TaSbO5 [I4mm, tetragonal] by AM05 (remark: doubtful) -> direction-averaged hole mass mh (harmonic mean) 1.470 mₑ
Na5Cl4I [P4/mmm, tetragonal] by DFT (PBE) (remark: doubtful) -> direction-averaged hole mass mh (harmonic mean) 0.581 mₑ
ZnSn2CdO4 [P4mm, tetragonal] by DFT (PBE) -> direction-averaged hole mass mh (harmonic mean) 0.508 mₑ
Pb2AlTaO6 [P4/mmm] by DFT (PBEsol) -> direction-averaged hole mass mh (harmonic mean) 0.479 mₑ
Ge3Si3N8 [C2, monoclinic], +1.2% uniaxial strain along [001] by DFT (PBE) (remark: doubtful) -> direction-averaged hole mass mh (harmonic mean) 1.391 mₑ
WMoO6 [P21, monoclinic] by DFT (PBE) -> direction-averaged hole mass mh (harmonic mean) 1.800 mₑ
IGZO [R3m, rhombohedral], -2% uniaxial strain along [11-20] by DFT (PBEsol) (remark: doubtful) -> direction-averaged hole mass mh (harmonic mean) 0.999 mₑ
moschelite (mercurous iodide) [I4/mmm, tetragonal] by r²SCAN+D3(BJ) -> direction-averaged hole mass mh (harmonic mean) 0.587 mₑ
SnSi4Ge5 [I-4, tetragonal], +0.5% uniaxial strain along [001] by optB86b-vdW -> direction-averaged hole mass mh (harmonic mean) 0.126 mₑ
SnSi3O8 [P-4m2, tetragonal] by rSCAN (remark: doubtful) -> direction-averaged hole mass mh (harmonic mean) 2.319 mₑ
LaSi2TaO8 [I-4, tetragonal] by RPBE -> direction-averaged hole mass mh (harmonic mean) 1.275 mₑ
WMoSe2Te2 [P3m1], +1.5% uniaxial strain along [11-20] by RPBE -> direction-averaged hole mass mh (harmonic mean) 1.058 mₑ
Ga2AlP2As [P3m1, trigonal] by DFT (PBEsol) -> direction-averaged hole mass mh (harmonic mean) 0.228 mₑ
InGaAl2P4 [Cm] by DFT (PBEsol) -> direction-averaged hole mass mh (harmonic mean) 0.269 mₑ
GeCrTe3, sheet, +2.4% biaxial strain in its plane by DFT (LDA) -> direction-averaged hole mass mh (harmonic mean) 0.238 mₑ, max. atomic spin moment ms 2.869 μ_B
rhombohedral perovskite cesium germanium bromide, on the lattice of CsGeCl3 by DFT (PBE) -> direction-averaged hole mass mh (harmonic mean) 0.073 mₑ
Sn4S2SeTe [Pm] by GLLB-SC -> direction-averaged hole mass mh (harmonic mean) 0.412 mₑ
magnesium titanate [P4mm, tetragonal], at 5 GPa by DFT (LDA) (remark: doubtful) -> direction-averaged hole mass mh (harmonic mean) 1.487 mₑ
SnCdO2 [P4mm], on the lattice of SnZnO2 by LDA+U -> direction-averaged hole mass mh (harmonic mean) 0.653 mₑ
Ge2ZrHfO6 [Pmm2, orthorhombic] by DFT (r2SCAN) (remark: doubtful) -> direction-averaged hole mass mh (harmonic mean) 0.724 mₑ
SnSi4C5 [R3m], -1.5% biaxial strain in the (0001) plane by GFN1-xTB (tight binding) -> direction-averaged hole mass mh (harmonic mean) 1.166 mₑ, strain energy Es 8.374 meV/atom, direction-averaged in-plane stress σip (positive for tension) -7.846 GPa
BaSr2Zn3O6 [C2] by revPBE -> direction-averaged hole mass mh (harmonic mean) 1.918 mₑ
GaAl2N3 [Immm, orthorhombic], +1.6% uniaxial strain along [100], other dimensions held by PBEsol+D3(BJ) -> direction-averaged hole mass mh (harmonic mean) 0.718 mₑ
GaAl3N4 [P-4m2, tetragonal], -2.4% biaxial strain in the (110) plane by TASK (remark: doubtful) -> direction-averaged hole mass mh (harmonic mean) 0.692 mₑ
Cs2Pb2Cl3Br3 [Cm, monoclinic], -1.6% biaxial strain in the (100) plane by DFT (LDA) -> direction-averaged hole mass mh (harmonic mean) 0.159 mₑ, strain energy Es 2.071 meV/atom, direction-averaged in-plane stress σip (positive for tension) -0.535 GPa
iodine trifluoride [Cmc21, orthorhombic] by rev-vdW-DF2 -> direction-averaged hole mass mh (harmonic mean) 1.442 mₑ
4H-silicon carbide, -0.5% biaxial strain in the (10-10) plane by DFT (PBEsol) -> direction-averaged hole mass mh (harmonic mean) 0.626 mₑ, strain energy Es 1.132 meV/atom, direction-averaged in-plane stress σip (positive for tension) -2.789 GPa [expt.: unstrained SiC (4H, P63mc): hole mass 1 m_e (density-of-states)]
yttrium oxide [P-421c, tetragonal], +1.6% biaxial strain in the (110) plane by DFT (PBEsol) (remark: doubtful) -> direction-averaged hole mass mh (harmonic mean) 2.866 mₑ
InGa3AlN5 [P1, triclinic], P1 order with 80% unlike pairs by DFT (LDA) -> direction-averaged hole mass mh (harmonic mean) 0.397 mₑ
Rb3Na2Br5 [I4/mmm, tetragonal], +4.5% biaxial strain in the (001) plane, other dimensions held by r²SCAN+D3(BJ) -> direction-averaged hole mass mh (harmonic mean) 1.906 mₑ, strain energy Es 16.60 meV/atom, direction-averaged in-plane stress σip (positive for tension) 1.456 GPa
MgCdAl4O8 [F-43m, cubic] by DFT (PBEsol) (remark: doubtful) -> direction-averaged hole mass mh (harmonic mean) 1.067 mₑ
NaLi7O4 [R-3m, rhombohedral] by DFT (LDA) -> direction-averaged hole mass mh (harmonic mean) 3.106 mₑ